DFT results

crystal  theory  remark  result
Sc adatom on suspended graphene containing a divacancy (DV)  RPBE on r2SCAN+rVV10 geometries  not checked against measurements; leaving the opening costs more  barrier to pass through the sheet from where it lands 1.08 eV
Ti adatom on free-standing graphene with a divacancy having 4 edge C atoms substituted by N  HSE06+rVV10 on r2SCAN+rVV10 geometries  not checked against measurements; leaving the opening costs more  barrier to pass through the sheet from where it lands 0.19 eV
one Hf atom on free-standing graphene with a divacancy whose 4 rim atoms are replaced by N and O in turn  HSE06+rVV10 on r2SCAN+rVV10 geometries  not checked against measurements; a trap on the path costs more to leave; leaving the opening costs more  barrier to pass through the sheet from where it lands 2.59 eV
one hafnium atom on an unsupported 1T-phase ZrS2 monolayer with one sulfur vacancy on the upper side  rev-vdW-DF2 on r2SCAN+rVV10 geometries  not checked against measurements; may not be converged; a trap on the path costs more to leave; assumes that the spin changes freely  barrier to pass through the sheet from where it lands (from above) 1.11 eV; barrier to pass through the sheet from where it lands (from below) 1.71 eV
one Mn atom on free-standing pristine graphene, at 6% biaxial tension  HSE06+rVV10 on r2SCAN+rVV10 geometries  not checked against measurements; assumes that the spin changes freely  barrier to pass through the sheet from where it lands 3.45 eV
one Sn atom on free-standing pristine monolayer 1T-PtSe2  RPBE on r2SCAN+rVV10 geometries  not checked against measurements; a trap on the path costs more to leave  barrier to pass through the sheet from where it lands 1.64 eV
single K atom on freestanding 1H-WSe2 monolayer with two adjacent Se column vacancies (four Se atoms missing)  r2SCAN+rVV10  not checked against measurements  barrier to pass through the sheet from where it lands 2.15 eV
single Cu adatom on freestanding 1H-MoS2 monolayer with a vertical O_S + O_S substitutional pair  rev-vdW-DF2 on r2SCAN+rVV10 geometries  not checked against measurements  barrier to pass through the sheet from where it lands 3.94 eV
one In atom on a free-standing 1H-MoSe2 sheet with an isolated Mo vacancy  r2SCAN+rVV10  not checked against measurements; the atom falls into the opening, which then holds it; a hop in from further out wasn't calculated; leaving the opening costs more  barrier to pass through the sheet from where it lands 0.00 eV
one Al atom on a free-standing 1H-WS2 sheet with an isolated W vacancy  r2SCAN+rVV10  not checked against measurements; the atom falls into the opening, which then holds it; leaving the opening costs more  barrier to pass through the sheet from where it lands 0.00 eV
one Sr atom on free-standing pristine monolayer 1T-SnS2  rev-vdW-DF2 on r2SCAN+rVV10 geometries  not checked against measurements; a trap on the path costs more to leave  barrier to pass through the sheet from where it lands 2.04 eV
single V adatom on freestanding monolayer graphene with a divacancy edged by 4 alternating N and O dopants  RPBE on r2SCAN+rVV10 geometries  not checked against measurements; leaving the opening costs more  barrier to pass through the sheet from where it lands 0.22 eV
one Al atom on free-standing graphene with a six-atom hole (one ring) whose 6 rim atoms each carry one H  rev-vdW-DF2 on r2SCAN+rVV10 geometries  not checked against measurements  barrier to pass through the sheet from where it lands 1.69 eV
Cu single atom on pristine 1T-phase SnS2 monolayer, free-standing  rev-vdW-DF2 on r2SCAN+rVV10 geometries  not checked against measurements  barrier to pass through the sheet from where it lands 2.07 eV
one molybdenum atom on free-standing graphene with a six-atom hole (one ring) whose 6 rim atoms are replaced by nitrogen  r2SCAN+rVV10  not checked against measurements; the atom falls into the opening, which then holds it; leaving the opening costs more  barrier to pass through the sheet from where it lands 0.00 eV
one Na atom on free-standing monolayer 1H-MoTe2 with O in place of one Te of the upper face  r2SCAN+rVV10  not checked against measurements; a lower path may be missing  barrier to pass through the sheet from where it lands (from above) 4.22 eV; barrier to pass through the sheet from where it lands (from below) 3.63 eV